{"compound": "O_i in the interfacial region of HfO2 on Si(001)", "system": "0.7 Å into the Si from interface 1, the upper (001) face of Si against HfO2, bonded to 2 Hf + 1 Si at charge 0, bonded to 3 Hf at charge -2, Fermi level at the VBM of Si, against O2 molecules", "method": "DFT (r2SCAN)", "remark": "one site in one model; the defect moves or rebonds away from this site; not checked against measurements", "E_f (q = 0) [eV]": -4.16}